First-principles data

Within hybrid DFT (HSE06), a near-interface O vacancy with 2 N substituted for 2 O beside it, for amorphous Al₂O₃ on amorphous SiO₂ (0.6 angstroms inside the Al₂O₃ (amorphous) from interface 1) (remark: one site in one model; includes a wider rearrangement of the stack; not checked against measurements) is found to have a passivation reaction energy (negative if exothermic) exchanging atoms with N2 molecules and O2 molecules (Fermi level at mid-gap of amorphous Al2O3) of 6.66 eV.